When ScLiSe2 (P3m1, No. 156) is calculated with PBEsol's bands and phonons, by Fröhlich's formula, the Fröhlich polaron coupling constant (electron or hole, whichever is larger) is 1.5.
When CuPt (P63/mmc, No. 194) is calculated with r²SCAN, the ΔHf is -0.17 eV per atom.
We ran HSE on InTlCl2 (Pmmn, No. 59) and found that its calculated lowest direct bandgap is 2.38 eV.
When PtCa (Pm-3m, No. 221) is calculated with r²SCAN, the ΔHf is -0.92 eV per atom.
When hafnium(IV) silicate (I41/amd, No. 141) is calculated with HSE, the calculated lowest direct bandgap is 7.61 eV, the volumetric mass density is 6.94 g cm⁻³ and the energy relative to competing phases is -22 meV atom⁻¹. In the lab, it shows a density of 6.95 g/cm³ (zircon type (hafnon), synthetic).
We ran a calculation of effective masses (r2SCAN on HSE06's structure, without spin-orbit coupling) on NaLi2BN2 (I4/mmm) and found that its avg. mh* is 1.19 m₀, its DOS effective mass of electrons mde is 0.56 m₀, its m*e along the lightest axis is 0.41 m₀, its m*e along the heaviest axis is 1.13 m₀, its vertical energy gap from the conduction band edge to the next band up is 2.59 eV and its hole DOS mass is 3.11 m₀.
When In2Ca2SrGe (Cmcm, No. 63) is calculated with r2SCAN, for the best-conducting or the mean polarisation, the first plasmon energy Ep (best-conducting or mean polarisation) is 11.41 eV.
When NbAs7O13 (R3m, No. 160) is calculated with r2SCAN+D4, the magnetic moment is 0.00 μB/atom.
When scheelite-type sodium rhenate(VII) is calculated with HSE, the calculated E_gap is 5.14 eV.
When BeGeN2 (Cmmm, No. 65) is calculated with HSE, the volume is 9.5 Å3/atom.
We ran r2SCAN, of the electrons alone on ZnSe2S (Ama2) and found that its optical refractive index is 2.696 and its birefringence δ is 0.608.
When Ta2Ti2S5 (R3m, No. 160) is calculated with r2SCAN+D4, the volume is 16.4 Å3/atom.
We ran r2SCAN+rVV10 on VNa3Se3S (R3c, No. 161) and found that its ΔHf is -1.12 eV per atom.
When SnPb2Na (P4/mmm, No. 123) is calculated with r2SCAN+rVV10, the volumetric mass density is 8.33 g cm⁻³, the energy relative to competing phases is 26 meV atom⁻¹, the cohesive energy (E_coh) is 2.83 eV per atom and the total DOS at the Fermi energy is 0.53 per eV per atom.
We ran r2SCANh on Mo3Al4Zn4O16 (P63mc, No. 186) and found that its magnetic moment is 0.00 μB/atom.
We ran r²SCAN on ScSeCl (Pmmn, No. 59) and found that its electronic part of the relative permittivity (εel) is 5.51.